Simulation summary

rVV10 predicts that tetragonal GeNb4Se4Si3 (space group I-42m) has an electronic DOS in a window of about ±0.4 eV centered on the Fermi energy of 0.470 states/eV per atom.
PBEsol gives tetragonal As2CoLaPt (space group I-4m2) an electronic DOS in a window of about ±0.4 eV centered on the Fermi energy of 0.675 states/eV per atom, a DOS spin polarization near E_F of -18.69 %, a maximum zone-centre vibrational frequency of the computational cell of 238.6 cm⁻¹ and a maximum local spin moment of 1.135 μ_B.
rVV10 gives TaB2F8 (space group C2/m) (on the lattice of VB2F8) an electronic DOS in a window of about ±0.4 eV centered on the Fermi energy of 0.683 states/eV per atom.
r2SCAN+D3(BJ) predicts that monoclinic Pt2S6SeTeV2 (space group Cm) has an electronic DOS in a window of about ±0.4 eV centered on the Fermi energy of 0.212 states/eV per atom, a DOS spin polarization near E_F of 53.94 % and a maximum local spin moment of 1.217 μ_B.
rVV10 predicts that monoclinic NbS2 (space group C2/m) has an electronic DOS in a window of about ±0.4 eV centered on the Fermi energy of 0.556 states/eV per atom and a maximum zone-centre vibrational frequency of the computational cell of 376.4 cm⁻¹.
PBEsol predicts that tetragonal CuTi2V (space group P42/mmc) has an electronic DOS in a window of about ±0.4 eV centered on the Fermi energy of 1.043 states/eV per atom.
r2SCAN+SOC gives monoclinic Bi3GaSnZn (space group C2) an electronic DOS in a window of about ±0.4 eV centered on the Fermi energy of 0.153 states/eV per atom.
GAM predicts that PdPtAu2Cu2In2 (space group C222) has an electronic DOS in a window of about ±0.4 eV centered on the Fermi energy of 0.361 states/eV per atom.
LAK predicts that orthorhombic B2InMn2 (space group Cmmm) has an electronic DOS in a window of about ±0.4 eV centered on the Fermi energy of 0.444 states/eV per atom.
r2SCAN predicts that monoclinic Ba2Cu3O6Sr (space group C2/m) (+2.4% biaxial strain parallel to (100), zero out-of-plane strain) (remark: doubtful: the average over energy may be far from the value at the Fermi level itself, and can even change the other way) has an electronic DOS in a window of about ±0.4 eV centered on the Fermi energy of 0.223 states/eV per atom.
HSE06 predicts that L21 Ag2InLa has an electronic DOS in a window of about ±0.4 eV centered on the Fermi energy of 0.359 states/eV per atom.
r2SCAN predicts that orthorhombic AgAuZnZr (space group Imm2) has an electronic DOS in a window of about ±0.4 eV centered on the Fermi energy of 0.385 states/eV per atom and a maximum zone-centre vibrational frequency of the computational cell of 193.2 cm⁻¹.
r2SCAN-L gives orthorhombic IrNiPt2Ta2Zn2 (space group C222) an electronic DOS in a window of about ±0.4 eV centered on the Fermi energy of 0.524 states/eV per atom.
r2SCAN+rVV10 predicts that FePt2Ni2 (space group C2/m) has an electronic DOS in a window of about ±0.4 eV centered on the Fermi energy of 1.000 states/eV per atom, a DOS spin polarization near E_F of -53.31 % and a maximum local spin moment of 3.110 μ_B.
HSE06 predicts that monoclinic Cd2Pd6Pt3Tl (space group C2/m) has an electronic DOS in a window of about ±0.4 eV centered on the Fermi energy of 0.509 states/eV per atom.
PBEsol predicts that orthorhombic Au4BaCaSi4 (space group Cmmm) has an electronic DOS in a window of about ±0.4 eV centered on the Fermi energy of 0.341 states/eV per atom, a Hill shear modulus of 40.30 GPa, an aggregate Young's modulus Y (VRH) of 106.3 GPa, a maximum zone-centre vibrational frequency of the computational cell of 396.1 cm⁻¹, an excess enthalpy over a mechanical mixture of I4/mmm CaAu2Si2 and I4/mmm BaAu2Si2 of 11.38 meV per atom and an isotropic Poisson ratio (VRH) of 0.319.
LDA predicts that Ti2V3S4Se6 (space group P3m1) has an electronic DOS in a window of about ±0.4 eV centered on the Fermi energy of 0.627 states/eV per atom, a DOS spin polarization near E_F of 18.12 % and a maximum local spin moment of 0.809 μ_B.
BLYP predicts that tetragonal SbSc2 (space group P4/nmm) has an electronic DOS in a window of about ±0.4 eV centered on the Fermi energy of 0.892 states/eV per atom.
rVV10 gives W2O2ClF5 (space group C2/m) an electronic DOS in a window of about ±0.4 eV centered on the Fermi energy of 0.583 states/eV per atom, a Hill shear modulus of 39.47 GPa, an aggregate Young's modulus Y (VRH) of 94.89 GPa, a maximum zone-centre vibrational frequency of the computational cell of 786.1 cm⁻¹ and an isotropic Poisson ratio (VRH) of 0.202.
optB86b-vdW predicts that tetragonal Au4Hg2La5Y (space group I4mm) has an electronic DOS in a window of about ±0.4 eV centered on the Fermi energy of 0.971 states/eV per atom.
PBEsol predicts that monoclinic Fe2Ga2Si (space group C2/m) (remark: doubtful: two programs disagree under PBEsol) has an electronic DOS in a window of about ±0.4 eV centered on the Fermi energy of 0.962 states/eV per atom.
PBEsol gives Mg2La3ScZr2O2 (space group Fmmm) an electronic DOS in a window of about ±0.4 eV centered on the Fermi energy of 0.825 states/eV per atom, a Hill shear modulus of 41.92 GPa, an aggregate Young's modulus Y (VRH) of 106.8 GPa, a maximum zone-centre vibrational frequency of the computational cell of 444.1 cm⁻¹, an isotropic Poisson ratio (VRH) of 0.274 and a longitudinal acoustic velocity (polycrystalline average) of 4.900 km s⁻¹.
HISS gives monoclinic Al4La4SSe (space group C2/m) an electronic DOS in a window of about ±0.4 eV centered on the Fermi energy of 0.297 states/eV per atom, a Hill shear modulus of 50.79 GPa, an aggregate Young's modulus Y (VRH) of 122.8 GPa, a maximum zone-centre vibrational frequency of the computational cell of 419.4 cm⁻¹, an excess enthalpy over a mechanical mixture of R-3m La2Al2Se and R-3m La2Al2S of 2.436 meV per atom and an isotropic Poisson ratio (VRH) of 0.209.
rVV10 gives orthorhombic AlGaLa (space group Amm2) an electronic DOS in a window of about ±0.4 eV centered on the Fermi energy of 0.662 states/eV per atom.
HISS predicts that tetragonal Al6Cu2PtRu3 (space group I4mm) has an electronic DOS in a window of about ±0.4 eV centered on the Fermi energy of 0.195 states/eV per atom.
PBEsol predicts that trigonal Al3LaN6Sc2 (space group P3m1) has an electronic DOS in a window of about ±0.4 eV centered on the Fermi energy of 0.214 states/eV per atom.
r2SCAN+SOC predicts that tetragonal GeSc4Si3Ti4 (space group I4mm) has an electronic DOS in a window of about ±0.4 eV centered on the Fermi energy of 0.797 states/eV per atom and an excess enthalpy over a mechanical mixture of P4/nmm ScTiSi and P4/nmm ScTiGe of -0.113 meV per atom.
WC gives monoclinic AgRbSeTe2 (space group C2/c) an electronic DOS in a window of about ±0.4 eV centered on the Fermi energy of 0.272 states/eV per atom.
PBEsol predicts that Zr8Co2CuNi (space group P422) has an electronic DOS in a window of about ±0.4 eV centered on the Fermi energy of 1.171 states/eV per atom, a Hill shear modulus of 27.06 GPa, an aggregate Young's modulus Y (VRH) of 75.83 GPa, a C11 of 175.9 GPa, a C12 of 135.1 GPa and a C13 of 92.72 GPa.
HSEsol+SOC gives Mo10AlSn (space group C2/m) an electronic DOS in a window of about ±0.4 eV centered on the Fermi energy of 0.659 states/eV per atom.
r2SCAN+rVV10 predicts that tetragonal Ni4W (space group I4/m) has an electronic DOS in a window of about ±0.4 eV centered on the Fermi energy of 0.955 states/eV per atom.
vdW-DF2 predicts that monoclinic In3N2PSc6 (space group C2/m) has an electronic DOS in a window of about ±0.4 eV centered on the Fermi energy of 0.482 states/eV per atom.